HISS gives Ge_Al near the a-Al<sub>2</sub>O<sub>3</sub>/a-InGaZnO<sub>4</sub> interface (0.5 Å into the amorphous Al2O3 from interface 2, at a site bonded to 4 O, Fermi level at the VBM of amorphous InGaZnO4, against Ge and fcc Al) (remark: one site in one model; a hybrid's energy for a metal is a doubtful reference; not checked against measurements) a formation energy of the defect with charge q = +1 of 0.99 eV.

r²SCAN with half a core hole gives an O atom (neighbours Ga at 1.87 Å (which has 4 O), Ga at 1.88 Å (4 O), Ga at 1.90 Å (4 O)) in amorphous In-Ga oxide (In:Ga = 1:5) (defect-free, quenched sample 3, rearranged to a lower form, 1 eV broadening, energy scale calibrated to ZnO's measured peak) (remark: such values missed their lab check; a learned potential made the glass) an O K-edge absorption onset at a cross section of 0.25 Mb of 533.15 eV, an O K-edge XAS centroid (528–548 eV) of 539.17 eV, an O K-edge XANES peak energy (peak 1 of 2) of 536.2 eV and an O K-edge NEXAFS peak energy (2nd peak out of 2) of 538.3 eV.

DFT-r2SCAN gives the Si<sub>Al</sub>-H<sub>i</sub> complex in rhombohedral lanthanum aluminum oxide (No. 167) (charge 0, C1 symmetry, local vibrational mode: the highest of 3) (remark: may depend on the cell's size and k-points) a harmonic wavenumber ν̃ of 1569 cm⁻¹ and a wavenumber ν̃ in the harmonic approximation for ²H on the defect's H site of 1118 cm⁻¹.

DD-RSH-CAM predicts that Pb on Mg's site in MgAl2O4 spinel (Fd-3m) has a PL FWHM (300 K, hole capture, initial charge 0) of 0.77 eV.

DD-r²SCAN predicts that the P<sub>Si</sub>-Va<sub>Si</sub> complex in 4H-silicon carbide (on the hexagonal site of Si and the quasi-cubic site of Si, net spin 3 μB at charge 0 and 2 μB at charge -1, in a metastable form at charge -1) (remark: the spin is unsure) has a mass-weighted displacement ΔQ between charge states 0 and -1 of 0.77 amu^½ Å and a max. atomic displacement, 0/-1 of 0.09 Å.

PBE0-D3(BJ)/SMD//B3LYP-D4 predicts that the aqueous cleavage of the Ge-Ge bond of GeH2(GeH3)-GeH3 (a cluster model of germanium) by HF2⁻ (4 further explicit waters, etchant at 1 mol/L, direct path with no adduct) (remark: this method missed its lab check; a structure keeps a stray imaginary mode) has a relative free energy of the product complex (PC) at 25 °C, with the sum of the isolated reactants set to zero of 50.4 kJ mol⁻¹.

DFT-HSE06 gives In<sub>Zr</sub> in monoclinic zirconium oxide (No. 14) (charge +1, spin 1, about C1 symmetry, nucleus: O with 2 Zr at 2.17 to 2.32 Å and 1 In at 2.21 Å, with the most spin) (remark: a lower, rearranged state exists) a ¹⁷O Fermi contact term of -23.3 MHz, a ¹⁷O dipolar hyperfine coupling T (A∥ = a<sub>iso</sub> + 2T) of -62.3 MHz, a ¹⁷O NQCC of -14.3 MHz, an EFG asymmetry (V<sub>xx</sub> − V<sub>yy</sub>)/V<sub>zz</sub> of 0.19, a ∫(ρ↑ − ρ↓) dV over the atom's Voronoi cell of 0.865 electrons and an atomic s spin population ρ<sub>s</sub> (PAW sphere) of 0.012 electrons.

DFT-HSE06 gives Mo<sub>C</sub> in silicon carbodiimide nitride (No. 41) a ZPL for capture of a valence-band hole (initial charge state -1) of 3.09 eV, a relaxation energy E<sub>rel</sub> (hole capture, initial charge -1) of 1.47 eV, an average vibrational quantum for hole capture by a center of charge -1 of 83 meV, a crossing-point barrier for nonradiative multiphonon hole capture by the center in charge state -1 of 0.45 eV, a PL peak position for radiative hole capture by the -1 charge state of 1.62 eV and a PL FWHM (300 K, hole capture, initial charge -1) of 0.86 eV.

r²SCAN with semicore states predicts that a Zn atom (bonded to 5 O at 1.98 to 2.19 Å) in amorphous In-Zn oxide (In:Zn = 1:2) (defect-free, quenched sample 3) (remark: such values missed their lab check; a learned potential made the glass) has a QCC C_Q for Zn-67 of -6.8 MHz.

rev-vdW-DF2 gives the reaction SiH3CH3* → SiH2CH3* + H* on Si-terminated TaSi2(10-12) precovered with 11.8 Si per nm² (1.53 nm² cell) (remark: this method missed its lab check on clean surfaces' barriers) an E<sub>a</sub> from the adsorbed reactant of 0.59 eV, a transition-state energy relative to the separately adsorbed products of 1.71 eV and an E<sub>TS</sub> relative to the gas-phase reactant of 0.18 eV.

RPBE//rev-vdW-DF2 predicts that *HCOOH → *COOH + *H on Ru(0001) predosed with chlorine to 5.9 atoms nm⁻² (1.02 nm² cell) (remark: any barrier to entering the layer is left out) has an E<sub>TS</sub> relative to the gas-phase reactant of 0.80 eV.

HISS predicts that Pt on Al's site in wurtzite AlN (P63mc) (net spin 2 μB at charge +1 and 3 μB at charge 0) (remark: such values missed their lab check) has a lattice relaxation energy in charge state +1, starting from the relaxed structure of charge state 0 of 0.80 eV, a mean number of phonons emitted (Huang–Rhys factor) on relaxing in charge state +1 from the charge 0 geometry of 28, an effective harmonic phonon energy of the q = +1 potential energy curve in the +1/0 configuration coordinate diagram of 23 meV, a lattice relaxation energy in charge state 0, starting from the relaxed structure of charge state +1 of 0.96 eV, a mean number of phonons emitted (Huang–Rhys factor) on relaxing in charge state 0 from the charge +1 geometry of 31 and an effective harmonic phonon energy of the q = 0 potential energy curve in the +1/0 configuration coordinate diagram of 26 meV.

r²SCAN+rVV10 predicts that a ferroelectric Pca2_1 ZrO<sub>2</sub>(001) film sandwiched between W(110) electrodes under short-circuit conditions (8 cation planes thick, bcc W strained to fit the film, abrupt single-domain model, polarization counted from cubic fluorite, with 1/2 F added for each outermost cation at its top interface, polarized toward the top interface, at the interface that the polarization points toward) (remark: not checked against measurements) has a film–electrode spacing, measured from the outermost cations to the first electrode plane of 2.77 Å, a buckling Δz of the first electrode plane of 0.43 Å, a Q<sub>Bader</sub>/A of the electrode's nearer half of 1.80 e/nm², a Bader atomic charge averaged over the film's outermost F atoms of -0.81 e, a Bader atomic charge averaged over the film's outermost O atoms of -1.26 e and a height of the film's outermost F atom relative to its last cation plane of 0.59 Å.

HSE06-D3(BJ)//r²SCAN+rVV10 predicts that the reaction Te (adatom) + As (top layer) → Te (top layer) + As (adatom) (an adatom's exchange into the top layer) on adsorbate-free AlAs(110) (1.36 nm² cell) (remark: not checked against measurements) has an activation energy of 0.79 eV and a barrier for the reverse reaction of 0.62 eV.

HSE06 on r²SCAN geometries gives an In atom (bonded to 5 O; 3.84 Å from the defect) at an O vacancy (charge +2; the missing O was bonded to 1 In, 1 Ga and 1 Zn; nearest metals In at 2.1 Å, Ga at 2.1 Å, Zn at 2.4 Å, In at 3.2 Å and Ga at 3.3 Å) in amorphous 3:1:1 indium-gallium-zinc oxide (remark: such values missed their lab check, which had only other elements; a learned potential made the glass) a QCC C_Q for In-115 of -127 MHz.

DFT-PBEsol gives diffusion of the substitutional Zn–Al-vacancy pair along the Σ3 (111)[1-10] STGB of CsCl-type IrAl (remark: not checked against measurements) a migration barrier E<sub>m</sub>, [1-10] direction of 1.17 eV, a migration barrier E<sub>m</sub>, [11-2] direction of 1.17 eV, a lowest-direction migration energy relative to bulk of -1.36 eV and a migration barrier in the easiest direction minus the bulk's, plus the segregation energy of 0.60 eV.

rev-vdW-DF2//r²SCAN+rVV10 predicts that the reaction Sr* + TMEDA(g) → Sr(TMEDA)* (TMEDA = tetramethylethylenediamine) at a top Sr atom (originally bonded to 7 F) on (111) surface of SrF<sub>2</sub> (1.29 nm² cell) (remark: not checked against measurements) has a ΔE<sub>uptake</sub> of the ligand of -0.82 eV.

DFT-HSE06 predicts that the In<sub>Ga</sub>-S<sub>O</sub> complex in monoclinic gallia (charge +1, spin 1/2, on the O site with 3 Ga at a mean 1.91 Å and the Ga site with 6 O at a mean 2.00 Å, about C1 symmetry, nucleus: Ga with 6 O at 1.92 to 2.06 Å, 3.17 Å from the atom with the most spin) (remark: this charge is never the stable one; the isotropic part lacks core polarization) has a smallest-magnitude principal value of the ⁶⁹Ga hyperfine tensor of -26.5 MHz, an intermediate-magnitude principal value of the ⁶⁹Ga hyperfine tensor of -27.1 MHz and a principal value of A(⁶⁹Ga) with the greatest magnitude of -28.3 MHz.

r²SCAN+rVV10 gives a 5-atom In cluster on α-cristobalite SiO2(101) with 2.4 OSiMe3 and 2.4 OH per nm² (lowest heaped or upright form) (remark: may include a change of the surface itself; an atom lies within the surface) a shortest In-In bond length in the cluster of 2.84 Å, a nearest-neighbour distance to surface O of 2.53 Å, a Σq_Bader over the cluster atoms of 0.32 e, a net Hirshfeld spin moment of the cluster of 0.9 Bohr magnetons and an E<sub>adh</sub>, frozen free-cluster reference (positive = bound) of 1.18 eV.

RPBE on r²SCAN geometries predicts that Ag substituting for N in hexagonal Ti$_2$AlN (P6$_3$/mmc) (remark: not checked against measurements) has a dissolution energy of Ag with bulk Ag and N<sub>2</sub> as reference states of 9.07 eV.

LAK on r²SCAN geometries predicts that an In atom (bonded to 5 O at 2.07 to 2.23 Å) in indium gallium oxide (amorphous, 2 In per 1 Ga) (defect-free, quenched sample 5) (remark: such values missed their lab check, which had only other elements; a learned potential made the glass; the sign means little, as η is near 1) has a QCC C_Q for In-115 of -193 MHz.

r²SCAN on HSE06 geometries gives the Mg<sub>Ga</sub>-Mn<sub>Ga</sub> complex in gallium(III) nitride (charge -1, spin 2, about Cs symmetry, nucleus: Mn with 4 N at 1.89 to 2.02 Å, part of the defect and with the most spin) (remark: not checked against measurements) a ⁵⁵Mn quadrupole coupling constant C<sub>Q</sub> of 50.9 MHz.

DFT-r2SCAN gives Sn_Ga near the a-HfO<sub>2</sub>/a-InGaZnO<sub>4</sub> interface (6.2 Å into the amorphous InGaZnO4 from interface 1, at a site bonded to 4 O, Fermi level at the VBM of amorphous InGaZnO4, against grey Sn and α-Ga) (remark: one site in one model; not checked against measurements) a formation energy of the defect with charge q = +1 of -0.34 eV.

DFT-PBEsol predicts that the band of the antisymmetric C-H stretch of CH2 bonded to C and three Mo (one mode per cell) at the reacting site after the step ZnEt2 → ZnEt* + Et* on clean Mo(110) (1.1 nm² cell) (remark: not checked against measurements; the product may have lower forms) has an out-of-plane IR intensity per cell of 0.0 km/mol.

HSE06 on r²SCAN geometries predicts that a Ga atom (with a share of the trapped electrons; neighbours O at 1.85, 1.90, 1.98 and 2.34 Å; nearest metal Ga at 2.39 Å; 4.15 Å from the defect) at interstitial H (charge -1; as a hydroxyl; nearest metals Ga at 2.4 Å, Zn at 2.5 Å, Zn at 2.5 Å, Ga at 2.6 Å and Ga at 2.7 Å) in gallium zinc oxide (amorphous, 5 Ga per 1 Zn) (remark: such values missed their lab check; a learned potential made the glass; metals trap two of the electrons; includes a lasting rearrangement of the glass) has a ⁷¹Ga NMR quadrupolar coupling parameter C_Q of -25.6 MHz and an electric-field-gradient (EFG) asymmetry η of 0.28.

HSE06 (partly with r²SCAN force constants) + T-matrix and Boltzmann transport predicts that Co<sub>Ge</sub> in germanium (neutral, 1 unpaired electron) (remark: the same calculation in r2SCAN missed its lab check; leaves out scattering by the defect's spin or reorientation; from a small supercell, whose images affect the defect strongly) has a threshold defect concentration (10% decrease in lattice thermal conductivity κ<sub>lat</sub>, 300 K) of 5.6e+18 cm^-3 and a threshold defect concentration (50% decrease in lattice thermal conductivity κ<sub>lat</sub>, 300 K) of 1.1e+20 cm^-3.

ωB97M-V//ωB97X-D3(BJ) predicts that gaseous Zr(OMe)4(PH3) (name: tetramethoxo(phosphine)zirconium) has an energy of the optimised cation (weakly bound fragments) relative to the cation at the neutral geometry of -1.75 eV.

DFT-HSE06 gives Sc<sub>Pb</sub> in tetragonal lead titanium oxide (No. 99) (remark: this method missed its lab check on levels) a ZPL for capture of a valence-band hole (initial charge state 0) of 2.94 eV, a relaxation energy E<sub>rel</sub> (hole capture, initial charge 0) of 0.96 eV, an average vibrational quantum for hole capture by a center of charge 0 of 78 meV, a lower bound on the HR factor for hole capture at charge 0 of 12.4, a crossing-point barrier for nonradiative multiphonon hole capture by the center in charge state 0 of 1.02 eV and a PL peak position for radiative hole capture by the 0 charge state of 1.98 eV.

transition-state theory on RPBE with rev-vdW-DF2's prefactor gives a single Re adatom on bare tetragonal W2N(001), of the β-Mo2N type (remark: the same calculation in r2SCAN+rVV10 missed its lab check on barriers; the adatom is only metastable, as it can enter the surface; the adatom is metastable, as it's lower once it enters or rearranges the surface; functionals disagree on its spin; the surface is metastable, as it has a lower form) a site-to-site jump frequency per path along the easiest direction at 25 °C of 6.7e-11 s⁻¹, a site-to-site jump frequency per path along the easiest direction at 100 °C of 2e-06 s⁻¹, a site-to-site jump frequency per path along the easiest direction at 250 °C of 0.26 s⁻¹ and a site-to-site jump frequency per path along the easiest direction at 400 °C of 180 s⁻¹.

rev-vdW-DF2 gives the dissociation of adsorbed SiH<sub>3</sub>Cl into adsorbed SiH<sub>2</sub>Cl and adsorbed H on the Si-terminated (011) surface of MnP-type RhSi (b < a < c setting) precovered with 8.8 Cl per nm² (1.58 nm² cell) (remark: not checked against measurements; the layer rearranges into a higher form than its reference, and a lower one may exist; an adsorbed state may be short-lived) a ΔE<sub>rxn</sub> (species adsorbed separately) of -0.84 eV.

DFT-r2SCAN gives an O atom (bonded to 3 In and 1 Zn; 3.84 Å from the defect) at an O vacancy (charge +2; the missing O was bonded to 2 In and 2 Zn; nearest metals In at 2.1 Å, Zn at 2.2 Å, In at 2.6 Å, Zn at 2.8 Å and In at 3.4 Å) in amorphous 5:1:3 indium-gallium-zinc oxide (remark: not checked against measurements; a learned potential made the glass; without the cell's charged background, about 0.2 eV higher per unit of positive charge; with the core hole its sign may differ) an initial-state chemical shift of the O 1s binding energy from its mean in the defect-free film of -0.10 eV and a change in the atom's initial-state O 1s binding energy on introducing the defect of -0.19 eV.

ωB97M-V//ωB97X-D3(BJ) gives gaseous TaF4(NiPr2) (name: (diisopropylamido)tetrafluorotantalum) (remark: not checked against measurements; the ion is at best metastable) an adiabatic ionization potential of 8.42 eV.